* Ti5Ru6Sb (space group Immm): r2SCAN meta-GGA elastic constant (C11) 390 GPa, elastic constant (C12) 134 GPa, elastic constant (C13) 170 GPa, elastic constant (C22) 426 GPa, elastic constant (C23) 132 GPa, elastic constant (C33) 387 GPa
* Sr2AuP (space group P21/m): r2SCAN+rVV10 elastic constant (C46) -5.7 GPa